Within r²SCAN+rVV10, the ligand transfer F* + HI → I* + HF, which hands I to a top In atom (originally bonded to 6 F) on InF3(01-12) (1.17 nm² cell) is found to have a length of the new I-In bond in the product of 2.89 Å.